At the PBE+D3(BJ) level, a two-dimensional (2D) nanosheet of beta-gallium(II) sulfide (2 layers thick) shows an electron band mass of 0.52 m₀.
At the PBEsol level, a sheet of Sb4SeS5 (remark: doubtful) shows a valence band maximum below the vacuum level of 6.07 eV.